barium vanadium nickel phosphide BaVNiP2 (I-4m2), +1.6% biaxial strain in the (110) plane | vdW-DF-cx | net moment: 0.2 μB per atom
TiRuCoGa intermetallic (F-43m) | HISS (remark: doubtful) | calculated smallest direct gap: 0.765 eV
ordered Ga0.5Al0.5P (Pmc2_1) | PBEsol | lowest optical phonon at the zone centre (negative if imaginary): 73.46 cm⁻¹ | mean lattice thermal conductivity at 300 K: 42.46 W/(m K) | mean lattice thermal conductivity at 300 K with a single isotope of each element: 43.27 W/(m K)
SrH2S2 (P-3m1) | HSE06 | calculated smallest direct gap: 4.756 eV
ordered Mg0.25Cd0.75S (P3m1), +1.5% uniaxial strain along [0001] | HSEsol | volume: 24 Å³ per atom
Mg3Hf3NiPd5 intermetallic (Cmm2), at 16 GPa | HSE12s | calculated band gap: 0.0 eV
HfZrSe2Te2 (P2/m) | r2SCAN+D3(BJ) | volume: 28 Å³ per atom
TaNbCN (Imm2) | PBEsol | resistivity at 300 K: 38 μΩ cm
ZrMo2SiC4 (P3m1), +1% biaxial strain in the (10-10) plane | r²SCAN | lowest optical phonon at the zone centre (negative if imaginary): 83.85 cm⁻¹
Ga4N3As (P3m1) | SevenNet-l3i5 (machine-learned potential) (remark: doubtful: it relaxed to a cell whose proportions differ from the given one's by over 8%) | volume: 14 Å³ per atom
strontium hafnium fluoride SrHfF6 (Fm-3m) | LDA (remark: doubtful: it includes the strain energy of another functional's geometry) | energy of formation: -4.1 eV per atom
Cu4S3O (I-42m) | MACE-MPA-0 (machine-learned potential) | shear modulus (Hill average): 7.59 GPa | Young's modulus (Hill average): 21.96 GPa | highest zone-centre vibration of the computed cell: 344.9 cm⁻¹ | energy of mixing from CuO and CuS in the P42/mmc structure: 44.10 meV/atom | Poisson's ratio (Hill average): 0.447